Computed values

r2SCAN+rVV10 gives the hexagonal Mg(10-10)/orthorhombic Fe3Al2Si4(001) interface a work of separation of 2.20 J/m², a shortest distance across of 2.52 Å and a contact potential of -0.369 eV.